Calculated properties

DFT (r2SCAN) gives an O atom (of a hydroxyl; neighbours Ga at 1.88 Å (which has 4 O), Zn at 2.09 Å (4 O), Zn at 2.12 Å (5 O); H at 0.976 Å; 0.98 Å from the defect) at interstitial H (charge +1; as a hydroxyl; nearest metals Ga at 2.3 Å, Zn at 2.6 Å, Zn at 2.7 Å, Ga at 2.9 Å and In at 3.1 Å) in a-InGaZnO4 at a low density of 5.53 g/cm³ (remark: such values missed their lab check; a learned potential made the glass) a C_Q(¹⁷O) of -5.98 MHz and a ηQ of 0.73.